First-principles data

According to TM, CoCuAl [P21/m] has a DOS near E_F (about ±0.2 eV) of 0.611 states/eV per atom, a spin polarization near E_F of -50.59 % and a highest spin magnetic moment among all atomic sites of 1.557 μ_B.
At the DFT (PBEsol) level, a substitutional scandium impurity at the zirconium site (ScZr) in a sheet of SnZrSe₄ (1 in 4) shows a calculated widest DOS gap near the Fermi level E_F of 0.470 eV and a calculated energy gap between occupied and unoccupied states of 0.000 eV.
At the r2SCAN meta-GGA level, a neutral magnesium-site vacancy (VMg) in Al₃NiMg₂ [P6₃/mmc, hexagonal] (36-atom cell, from the pure elements) shows a ΔE_f of 1.40 eV.
According to r²SCAN+SOC, GaCu₂AgS₄ [Pmn2₁, orthorhombic] (remark: doubtful: it includes the strain energy of another functional's geometry) has an E_form of -0.43 eV per atom.